Mg2NbN3 (Amm2) was studied in DD-r2SCANH with spin-orbit coupling, where its E_g^dir − E_g (DD-r2SCANH) equals 0.75 eV.
TlGaSe2 (I4/mcm) was studied in DD-r2SCANH with spin-orbit coupling, where its E_g^dir − E_g (DD-r2SCANH) equals 0.00 eV.